Simulation summary

1. tetragonal PbMg₄Se₂Te₃ in I4̄m2: AM05 (remark: doubtful: it includes the strain energy of another functional's geometry) formation enthalpy -0.8 eV per atom
2. trigonal BaPbRu₂O₆ in P3m1: r²SCAN formation enthalpy -1.6 eV per atom
3. orthorhombic Mg₂CdS₂Te in Cmc2₁: PBEsol formation enthalpy -1.0 eV per atom
4. tetragonal PtPd₂Ga in P4/mmm: RPA@r²SCAN formation enthalpy -0.5 eV per atom